{"compound": "Co₄Ni₃Pd₂Pt", "space_group": "P4mm", "method": "r²SCAN", "wavenumber of the lowest-lying optical phonon at the Brillouin zone centre (negative if imaginary) [cm-1]": 52.43}
{"compound": "CoFeNi₄", "space_group": "P2₁/m", "method": "PET-OMat-S (machine-learned potential)", "wavenumber of the lowest-lying optical phonon at the Brillouin zone centre (negative if imaginary) [cm-1]": 122.8}
{"compound": "CoScTa", "space_group": "P4/nbm", "method": "MACE-MPA-0 (machine-learned potential)", "wavenumber of the lowest-lying optical phonon at the Brillouin zone centre (negative if imaginary) [cm-1]": 54.71}
{"compound": "Co₇CuTa₃W", "space_group": "P3m1", "method": "EAM (force field)", "wavenumber of the lowest-lying optical phonon at the Brillouin zone centre (negative if imaginary) [cm-1]": 55.56}
{"compound": "BeHg2ZnTe4", "space_group": "P-4m2", "method": "PET-MAD-S 1.6+D3(BJ) (machine-learned potential)", "wavenumber of the lowest-lying optical phonon at the Brillouin zone centre (negative if imaginary) [cm-1]": 25.04}
{"compound": "Al₂Pd₅Yb", "space_group": "I4/mmm", "method": "SevenNet-0 (machine-learned potential)", "wavenumber of the lowest-lying optical phonon at the Brillouin zone centre (negative if imaginary) [cm-1]": 71.95}
{"compound": "Cs2SnF6", "space_group": "Fm-3m", "method": "PET-MAD-S 1.6 (machine-learned potential)", "wavenumber of the lowest-lying optical phonon at the Brillouin zone centre (negative if imaginary) [cm-1]": 68.33}
{"compound": "Co₄CuNi₃", "space_group": "P2/m", "method": "MACE-MPA-0 (machine-learned potential)", "wavenumber of the lowest-lying optical phonon at the Brillouin zone centre (negative if imaginary) [cm-1]": 98.79}
{"compound": "H₄In₄KP₄Rb₃", "space_group": "R3m", "method": "PET-OMAD-S (machine-learned potential)", "wavenumber of the lowest-lying optical phonon at the Brillouin zone centre (negative if imaginary) [cm-1]": 51.97}
{"compound": "VMoPd10", "space_group": "C2/m", "method": "PET-OMat-S (machine-learned potential)", "wavenumber of the lowest-lying optical phonon at the Brillouin zone centre (negative if imaginary) [cm-1]": 64.52}
{"compound": "Mg4NiRhPd2Sb4", "space_group": "I222", "method": "PET-OMat-S (machine-learned potential)", "wavenumber of the lowest-lying optical phonon at the Brillouin zone centre (negative if imaginary) [cm-1]": 57.37}
{"compound": "C₂H₆Br₂SSe", "space_group": "P2₁/c", "system": "at 0.5 gigapascals", "method": "rVV10", "wavenumber of the lowest-lying optical phonon at the Brillouin zone centre (negative if imaginary) [cm-1]": 15.79}
{"compound": "cadmium zirconate", "space_group": "R3̄c", "method": "PBEsol", "wavenumber of the lowest-lying optical phonon at the Brillouin zone centre (negative if imaginary) [cm-1]": -82.58}
{"compound": "Al₃CoNi", "space_group": "P3m1", "method": "PBEsol", "wavenumber of the lowest-lying optical phonon at the Brillouin zone centre (negative if imaginary) [cm-1]": 210.5}
{"compound": "AlCoCu", "space_group": "P3m1", "method": "PBEsol", "wavenumber of the lowest-lying optical phonon at the Brillouin zone centre (negative if imaginary) [cm-1]": 72.36}
{"compound": "As₄Pb₂SiSn", "space_group": "I4̄2m", "method": "PET-MAD-S 1.6 (machine-learned potential)", "wavenumber of the lowest-lying optical phonon at the Brillouin zone centre (negative if imaginary) [cm-1]": 31.73}
{"compound": "CLu₅Se₄", "space_group": "I4/m", "method": "SevenNet-0 (machine-learned potential)", "wavenumber of the lowest-lying optical phonon at the Brillouin zone centre (negative if imaginary) [cm-1]": -94.80}
{"compound": "CaGeO₈Se₂", "space_group": "R3̄m", "method": "MACE-MPA-0 (machine-learned potential)", "wavenumber of the lowest-lying optical phonon at the Brillouin zone centre (negative if imaginary) [cm-1]": -131.6}
{"compound": "C₆H₁₀N₂O₄", "space_group": "Ibam", "system": "at 3 gigapascals", "method": "r2SCAN+D3(BJ)", "wavenumber of the lowest-lying optical phonon at the Brillouin zone centre (negative if imaginary) [cm-1]": 84.00}
{"compound": "α-quartz SiO2", "space_group": "P3221", "lab value": "electronic permittivity = 2.4 (α-quartz), refractive index = 1.5442 (α-quartz, at 589.2 nm), size of the birefringence = 0.009 (quartz, approximate value)", "method": "r2SCAN+D3(BJ)-ATM", "wavenumber of the lowest-lying optical phonon at the Brillouin zone centre (negative if imaginary) [cm-1]": 133.4, "mean clamped-ion dielectric constant": 2.405, "n_avg (long-wavelength limit, mean over directions)": 1.551, "linear birefringence (e-ray index minus o-ray index)": 0.009}
{"compound": "CdCl₆CsIr", "space_group": "P312", "method": "vdW-DF-cx", "wavenumber of the lowest-lying optical phonon at the Brillouin zone centre (negative if imaginary) [cm-1]": 31.25}
{"compound": "Au₂TiZn", "space_group": "P4/mmm", "method": "PBEsol", "wavenumber of the lowest-lying optical phonon at the Brillouin zone centre (negative if imaginary) [cm-1]": 72.15}
{"compound": "COSe", "space_group": "R3m", "system": "ε_biax = +4.5% in the (101̄0) plane", "method": "SevenNet-l3i5+D3(BJ) (machine-learned potential)", "wavenumber of the lowest-lying optical phonon at the Brillouin zone centre (negative if imaginary) [cm-1]": 40.23}
{"compound": "ordered Hf₀.₇₅Zr₀.₂₅O₂", "space_group": "P4̄m2", "system": "ε_biax = -2% in the (110) plane", "method": "PBEsol", "wavenumber of the lowest-lying optical phonon at the Brillouin zone centre (negative if imaginary) [cm-1]": 54.05, "mean clamped-ion dielectric constant": 5.299, "n_avg (long-wavelength limit, mean over directions)": 2.302}
{"compound": "CoFeSn", "space_group": "P3m1", "method": "PET-OMat-S (machine-learned potential)", "wavenumber of the lowest-lying optical phonon at the Brillouin zone centre (negative if imaginary) [cm-1]": 117.3}
{"compound": "SnS2", "space_group": "P21/c", "method": "r2SCAN+rVV10", "wavenumber of the lowest-lying optical phonon at the Brillouin zone centre (negative if imaginary) [cm-1]": 17.14}
{"compound": "ClHLi₂", "space_group": "R3̄m", "system": "ε_biax = +3% in the (0001) plane, all other strains zero", "method": "PET-OMat-S (machine-learned potential)", "wavenumber of the lowest-lying optical phonon at the Brillouin zone centre (negative if imaginary) [cm-1]": 115.6}
{"compound": "Be₂Cd₃SSe₄", "space_group": "I4̄m2", "method": "PET-MAD-S 1.6 (machine-learned potential)", "wavenumber of the lowest-lying optical phonon at the Brillouin zone centre (negative if imaginary) [cm-1]": 22.99}
{"compound": "SrYMg4Co2", "space_group": "Amm2", "method": "MACE-MPA-0 (machine-learned potential)", "wavenumber of the lowest-lying optical phonon at the Brillouin zone centre (negative if imaginary) [cm-1]": 77.96}
{"compound": "Nb₃Ru₄Zn", "space_group": "R3̄m", "method": "PBEsol", "wavenumber of the lowest-lying optical phonon at the Brillouin zone centre (negative if imaginary) [cm-1]": 123.3}
{"compound": "Pt4In", "space_group": "Imma", "method": "PBEsol", "wavenumber of the lowest-lying optical phonon at the Brillouin zone centre (negative if imaginary) [cm-1]": 26.11}
{"compound": "LaCuAuSn2", "space_group": "I-4m2", "method": "PET-OMAD-S (machine-learned potential)", "wavenumber of the lowest-lying optical phonon at the Brillouin zone centre (negative if imaginary) [cm-1]": -57.40}